Computed values

CsCl-type RuAl(110) / about 10 Å of melt-quenched Ti2ON / CsCl-type RuAl(110) junction, ensemble mean of 3 small samples, stack listed upward from the bottom, close-packed rows parallel
functional: r2SCAN + Landauer transport
remark: this method missed its lab check on sharp joins of pure metals; a learned potential made the glass; the film is partly ordered
specific resistance (resistance × area): 7.61 fΩ m²

Σ31 (7-32)[11-2] symmetric tilt grain boundary in CsCl-type NiAl
functional: PBEsol + Landauer transport
remark: the same calculation in r2SCAN missed its lab check on pure metals' clean boundaries; a lower structure may exist
specific resistance (resistance × area): 0.508 fΩ m²
R̄: 34.3 %
specific Landauer conductance (per unit area): 0.6747 ×10¹⁵ S/m²

hcp Ru(0001) capped with CsCl-type IrAl(110), bottom-up layer order, 10:5 surface-cell ratio, up to 2.4% applied strain, close-packed rows parallel
functional: r2SCAN + Landauer transport
remark: this method missed its lab check on sharp joins of pure metals; an idealized interface
specific resistance (resistance × area): 6.76 fΩ m²
average electron reflection coefficient, incident from the bottom Ru: 93.1 %
average reflection probability of electrons arriving from the overlying IrAl: 62.8 %
specific Landauer conductance (per unit area): 0.1154 ×10¹⁵ S/m²

Σ5 (001) twist grain boundary in fcc Ir
functional: r2SCAN + Landauer transport
remark: this method missed its lab check
specific resistance (resistance × area): 0.603 fΩ m²
R̄: 55.0 %
specific Landauer conductance (per unit area): 0.9116 ×10¹⁵ S/m²